First-principles data

strontium sulfide (SrS3) (space group Aea2) by DD-RSH-CAM -> calculated VBM–CBM gap 2.76 eV
COTe (space group R3m) by r2SCAN+D3(BJ) -> softest optical mode frequency at q = 0 (negative if unstable) 80.80 1/cm
Sn4GePb3 (space group Pmm2) by DFT-PBEsol -> density of states within about 0.2 eV of the Fermi energy 0.217 states/eV per atom, Voigt–Reuss–Hill shear modulus 15.77 GPa, Young's modulus (Voigt–Reuss–Hill average) 41.56 GPa, Voigt-Reuss-Hill Poisson ratio ν_VRH 0.318, longitudinal acoustic velocity (polycrystalline average) 2.941 km/s, speed of sound (shear waves, polycrystal) 1.520 km/s
hafnium zirconium titanium oxide (HfZr2TiO8) (space group Cmm2) by DFT-r2SCAN -> ΔEf -3.59 eV per atom
Rh-Ni compound Rh4Ni (space group I4/m) by DFT (LDA) -> calculated VBM–CBM gap 0.00 eV
Ag-Cu-Ti compound AgCu2Ti (space group I-4m2) by OFR2 (remark: doubtful: it includes the strain energy of another functional's geometry) -> ΔEf 0.06 eV per atom
double perovskite NaLa2TaO6 by r2SCAN+SOC -> volume 13.9 Å³ per atom
AlB2-type ZrB2 (space group P6/mmm), (10-10) plane strained biaxially by +1% by DFT-r2SCAN -> density of states within about 0.2 eV of the Fermi energy 0.098 states/eV per atom, strain energy 3.799 meV per atom, mean biaxial stress (tension positive) 5.811 GPa
rubidium sodium gold antimonide (RbNaAuSb) (space group Ama2) by PET-OMAD-S (machine-learned potential) -> softest optical mode frequency at q = 0 (negative if unstable) 27.54 1/cm
beta-Ga2O3 (space group C2/m), (010) in-plane biaxial strain of +3%, no out-of-plane cell relaxation by DD-r2SCANH -> calculated direct band gap 4.940 eV; vs experimental value: unstrained Ga2O3 (β, C2/m): smallest direct gap 4.9 eV (ARPES)
Y-Pt-Al compound YPt2Al3 (space group P6/mmm) by DFT-r2SCAN -> crystal density 8.888 g/cc, average nearest-neighbor distance ⟨dNN⟩ 2.686 Å, a-axis length 5.377 Å, unit-cell edge length c 4.178 Å, mean bond length between the Pt site and its 6 nearest neighbours 2.603 Å; vs experimental value: YPt2Al3 (YPt2Al3 type, Cmmm): density 8.93 g/cm³ (single crystal, X-ray density, single-crystal XRD)
L12 CrPt3, (001) plane strained biaxially by -1.5% by BEEF-vdW -> net spin moment 0.69 μB per atom; vs experimental value: unstrained CrPt3 (Cu3Au type, Pm-3m): saturation moment per atom 0.545 μB (0 K, ordered state)
rubidium gold iodide (Rb4AuI3) (space group Cmmm), pressurized to 6 GPa by DFT-r2SCAN -> softest optical mode frequency at q = 0 (negative if unstable) -29.43 1/cm, mean high-frequency relative permittivity 3.450, static refractive index n(0) averaged over directions 1.857
SnSi3CGe3 (space group P3m1) by SevenNet-0 (machine-learned potential) -> Voigt–Reuss–Hill shear modulus 32.27 GPa, Young's modulus (Voigt–Reuss–Hill average) 85.13 GPa, C11 117.2 GPa, C12 60.00 GPa, C13 52.51 GPa, C33 142.1 GPa
Pd-Ni compound Pd4Ni (space group I4/mmm), +1% [110] uniaxial strain by DFT (LDA) -> net spin moment 0.37 μB per atom
Pd-Au-In compound PdAu2In (space group P4/mmm) by DFT-PBEsol -> directionally averaged resistivity–mean free path product 9.507 10⁻¹⁶ Ω m², product of resistivity and electron mean free path in the ab plane 9.302 10⁻¹⁶ Ω m², (ρλ)_c 9.944 10⁻¹⁶ Ω m², Voigt-Reuss-Hill Poisson ratio ν_VRH 0.409, longitudinal acoustic velocity (polycrystalline average) 3.616 km/s, speed of sound (shear waves, polycrystal) 1.421 km/s
molybdenum gallium carbide (Mo2GaC) (space group R3m) by DFT-HSE06 -> density of states within about 0.2 eV of the Fermi energy 0.358 states/eV per atom, average Fermi velocity 6.043 10⁵ m/s
Be4SeO7 (space group F-43m) by G0W0+BSE -> electron–hole binding energy of the lowest direct excitonic state 0.463 eV, n at 589 nm including e–h interaction 1.793
Rb4Pd2SeS3 (space group Cm) by DFT-r2SCAN (remark: doubtful) -> electron effective mass 0.78 mₑ
RbNaOsO4 (space group I-4) by DFT-r2SCAN -> softest optical mode frequency at q = 0 (negative if unstable) 87.92 1/cm, mean high-frequency relative permittivity 2.459, static refractive index n(0) averaged over directions 1.568
Li2YAlSe2S2 (space group C2) by MACE-MPA-0 (machine-learned potential) (remark: without LO-TO splitting) -> maximum zone-center phonon frequency (no LO-TO splitting) 387 1/cm
HgCd2STe2 (space group C2) by DFT (LDA) (remark: without LO-TO splitting) -> maximum zone-center phonon frequency (no LO-TO splitting) 261 1/cm
sodium zinc tin sulfide (Na2ZnSnS4) (space group I-42m) by DFT-PBEsol (remark: without LO-TO splitting) -> maximum zone-center phonon frequency (no LO-TO splitting) 338 1/cm
Ni-Pt-Fe compound NiPt5Fe2 (space group I4/mmm) by WC -> calculated VBM–CBM gap 0.00 eV
ordered GaP0.5Sb0.5 (space group R3m), (0001) plane strained biaxially by +1.2% by DFT-HSE06 -> calculated direct band gap 0.233 eV, strain energy 3.219 meV per atom, mean biaxial stress (tension positive) 1.719 GPa
lanthanum gallium silicide (La4Ga3Si5) (space group Cm) by DFT-HSE06 -> volume 22.2 Å³ per atom
Ca4PtPd (space group C2/m) by DFT-r2SCAN -> softest optical mode frequency at q = 0 (negative if unstable) 29.33 1/cm
MgCd4SeTe4 (space group Imm2) by DFT-r2SCAN -> electron effective mass 0.12 mₑ
indium selenide (In2Se5) (space group I4/m) by DFT-HSE06 -> calculated VBM–CBM gap 2.01 eV
Mo-Au-Al compound MoAuAl (space group I4mm) by DFT-r2SCAN -> calculated VBM–CBM gap 0.00 eV
VHf2S3Se3 (space group P3m1), at the lattice parameters of VPt2S3Se3 by rVV10 -> average nearest-neighbor distance ⟨dNN⟩ 2.543 Å, mean bond length between the Hf site and its 6 nearest neighbours 2.565 Å
BeMg4S4Te (space group R3m) by DFT-HSE06 -> softest optical mode frequency at q = 0 (negative if unstable) 31.73 1/cm